| Formula | System | Method | Remark | Lower limit of log10 of the uptake rate on H-terminated SiGe over that on HfO2 (250 °C) | Lower limit of log10 of the uptake rate on H-terminated SiGe over that on HfO2 (400 °C) | Lower limit of log10 of the uptake rate on H-terminated SiGe over that on HfO2 (550 °C) | Upper limit of log10 of the uptake rate on H-terminated SiGe over that on HfO2 (250 °C) | Upper limit of log10 of the uptake rate on H-terminated SiGe over that on HfO2 (400 °C) | Upper limit of log10 of the uptake rate on H-terminated SiGe over that on HfO2 (550 °C) |
|---|---|---|---|---|---|---|---|---|---|
| Si0.5Ge0.5(100)-(2×1), with one H on each dimer atom versus amorphous HfO2 with 6.7 OH per nm² | initial uptake of MoO2Cl2 with no inhibitor, precursor at 10 Pa | transition-state theory on r2SCAN+rVV10 (no better than guessing on published processes) | this method missed its lab check on sticking probabilities; first steps on ideal surfaces, not a film's selectivity; one patch of a glass that a learned potential made; the limits are for a further step that takes 1 s or no time; this approach missed its lab check on selectivity | -9.8 | -9.1 | -8.1 | -7.1 | -6.5 | -6.0 |